Computed values

formula  space group  case  functional  remark  result
InGa3N4  Cm  In migration by the vacancy mechanism, charge: 3, path: the easiest  HSE06 on a learned potential's paths  -  E_mig 1.29 eV
trigonal germanium dioxide  P3121, #152  Br_i diffusion, α-quartz, q = +1  r2SCAN meta-GGA  -  migration energy (E_m) parallel to [0 0 1] 1.00 eV; upper limit on E_mig for 3D diffusion 1.57 eV
cadmium telluride  -  In_i diffusion, q = +3  RPA+ on r2SCAN's orbitals  In r2SCAN a form with the displaced host atom further from the guest, or the host further rearranged, lies up to 0.6 eV below the lowest compact form; r2SCAN's gap at that k-point is only 0.49 eV in one structure, and the RPA is unsure at small gaps; this method missed its lab check  activation energy for 3D migration 0.95 eV
gallium phosphide  -  Li_i diffusion, q = +1  HSE06 hybrid DFT  -  migration barrier for 3D diffusion 0.65 eV
WSe2  -  Co migration by the interstitial mechanism, bulk 2H, charge 0, unpaired electrons: 1  r2SCAN meta-GGA  At the lowest form or the saddle a carrier is only weakly bound, and spreads over much of the supercell; this method missed its lab check  diffusion barrier in the (0 0 1) plane 1.01 eV
cubic boron nitride  F-43m, #216  As–vacancy pair moving on the N sublattice, zinc-blende, q = +1  HSE06 hybrid DFT  -  migration barrier for 3D diffusion 7.22 eV; peak energy of the highest guest-atom jump 4.68 eV
silicon  -  Ag_i diffusion, q = +1  HSE06 hybrid DFT  -  migration barrier for 3D diffusion 0.41 eV
ZnTe  -  N migration by the interstitial mechanism, zinc-blende, charge 0, unpaired electrons: 1  r2SCAN meta-GGA  The search reached its limit of time before it had tried every likely hop, so a lower path is likelier than usual; this method missed its lab check  activation energy for 3D migration 0.80 eV
germanium  -  Cr_i diffusion, q = +1, unpaired electrons: 5  HSE06 hybrid DFT  -  activation energy for 3D migration 0.46 eV
HfO2  -  C migration by the interstitial mechanism, monoclinic, charge +4  HSE06 hybrid DFT  this method missed its lab check  energy barrier to migration along [0 0 1] 0.74 eV
indium phosphide  -  Ge–vacancy pair moving on the In sublattice, q = -2  CCSD(T) embedded in RPA+  The region's orbitals weren't clearly set apart from the rest in both structures, so the two regions may not be alike; this method missed its lab check  activation energy for 3D migration 2.63 eV
potassium bromide  -  K diffusion via vacancies, rock-salt, q = -1  HSE06 hybrid DFT  -  migration barrier for a nearest-neighbor hop of 4.67 Å 0.62 eV
ordered Hf0.5Zr0.5O2  -  In_i diffusion, ordered ferroelectric, q = +1  HSE06 hybrid DFT  this method missed its lab check  energy barrier to migration along [1 0 0] 1.36 eV
rhombohedral lithium tantalate  R3c, #161  Ag_i diffusion, rhombohedral, q = +1  HSE06 hybrid DFT  -  migration barrier for 3D diffusion 2.02 eV
cubic scandium oxide  Ia-3, #206  Na_i diffusion, bixbyite, q = +1  r2SCAN meta-GGA  -  migration barrier for 3D diffusion 1.57 eV
alumina  -  Hf_i diffusion, corundum, q = +4  r2SCAN meta-GGA  1 of the search's elastic bands or relaxations gave no result, which could hide a lower path; this method missed its lab check  activation energy for 3D migration 4.30 eV